First-principles data

[DFT (r2SCAN)] SrAgP (space group P6₃/mmc, hexagonal): rms vibrational amplitude of strontium along a single axis at T = 0 K = 0.044 angstrom, rms vibrational amplitude of silver along a single axis at T = 0 K = 0.043 angstrom, rms vibrational amplitude of phosphorus along a single axis at T = 0 K = 0.054 angstrom
[DFT (r2SCAN)] GaP₃O₉ (space group P2₁/c, monoclinic): rms vibrational amplitude of gallium along a single axis at T = 0 K = 0.037 angstrom, rms vibrational amplitude of phosphorus along a single axis at T = 0 K = 0.041 angstrom, rms vibrational amplitude of oxygen along a single axis at T = 0 K = 0.060 angstrom
[r²SCAN+U] MnVO(PO₄) (space group P1̄, triclinic): rms vibrational amplitude of manganese along a single axis at T = 0 K = 0.044 angstrom, rms vibrational amplitude of vanadium along a single axis at T = 0 K = 0.038 angstrom, rms vibrational amplitude of phosphorus along a single axis at T = 0 K = 0.039 angstrom, rms vibrational amplitude of oxygen along a single axis at T = 0 K = 0.055 angstrom
[DFT (r2SCAN)] Cs₂Zr(IO₃)₆ (space group R3̄, rhombohedral): rms vibrational amplitude of cesium along a single axis at T = 0 K = 0.046 angstrom, rms vibrational amplitude of zirconium along a single axis at T = 0 K = 0.037 angstrom, rms vibrational amplitude of iodine along a single axis at T = 0 K = 0.038 angstrom, rms vibrational amplitude of oxygen along a single axis at T = 0 K = 0.070 angstrom
[r²SCAN+rVV10] Ba₂Ca₂SbAsO (space group I4mm, tetragonal): rms vibrational amplitude of barium along a single axis at T = 0 K = 0.041 angstrom, rms vibrational amplitude of calcium along a single axis at T = 0 K = 0.051 angstrom, rms vibrational amplitude of antimony along a single axis at T = 0 K = 0.039 angstrom, rms vibrational amplitude of arsenic along a single axis at T = 0 K = 0.045 angstrom, rms vibrational amplitude of oxygen along a single axis at T = 0 K = 0.063 angstrom
[DFT (r2SCAN)] Li₄Ca(BO₃)₂ (space group Pnnm, orthorhombic): rms vibrational amplitude of lithium along a single axis at T = 0 K = 0.083 angstrom, rms vibrational amplitude of calcium along a single axis at T = 0 K = 0.048 angstrom, rms vibrational amplitude of boron along a single axis at T = 0 K = 0.054 angstrom, rms vibrational amplitude of oxygen along a single axis at T = 0 K = 0.059 angstrom
[r²SCAN+rVV10] Tl₄ThTe₄ (space group C2/m, monoclinic): rms vibrational amplitude of thallium along a single axis at T = 0 K = 0.048 angstrom, rms vibrational amplitude of thorium along a single axis at T = 0 K = 0.035 angstrom, rms vibrational amplitude of tellurium along a single axis at T = 0 K = 0.044 angstrom
[DFT (r2SCAN)] LuNiAl₂ (space group Cmcm, orthorhombic): rms vibrational amplitude of lutetium along a single axis at T = 0 K = 0.033 angstrom, rms vibrational amplitude of nickel along a single axis at T = 0 K = 0.041 angstrom, rms vibrational amplitude of aluminum along a single axis at T = 0 K = 0.050 angstrom
[DFT (r2SCAN)] KNaV₂O₆ (space group C2/c, monoclinic): rms vibrational amplitude of potassium along a single axis at T = 0 K = 0.063 angstrom, rms vibrational amplitude of sodium along a single axis at T = 0 K = 0.067 angstrom, rms vibrational amplitude of vanadium along a single axis at T = 0 K = 0.043 angstrom, rms vibrational amplitude of oxygen along a single axis at T = 0 K = 0.067 angstrom
[DFT (r2SCAN)] Ti₂FePdSb₂ (space group I4̄2d, tetragonal): rms vibrational amplitude of titanium along a single axis at T = 0 K = 0.042 angstrom, rms vibrational amplitude of iron along a single axis at T = 0 K = 0.039 angstrom, rms vibrational amplitude of palladium along a single axis at T = 0 K = 0.034 angstrom, rms vibrational amplitude of antimony along a single axis at T = 0 K = 0.033 angstrom
[DFT (r2SCAN)] CaScRuO₆ (space group P3̄1c, trigonal): rms vibrational amplitude of calcium along a single axis at T = 0 K = 0.050 angstrom, rms vibrational amplitude of scandium along a single axis at T = 0 K = 0.048 angstrom, rms vibrational amplitude of ruthenium along a single axis at T = 0 K = 0.035 angstrom, rms vibrational amplitude of oxygen along a single axis at T = 0 K = 0.060 angstrom
[DFT (r2SCAN)] B3 AlAs: rms vibrational amplitude of aluminum along a single axis at T = 0 K = 0.051 angstrom, rms vibrational amplitude of arsenic along a single axis at T = 0 K = 0.041 angstrom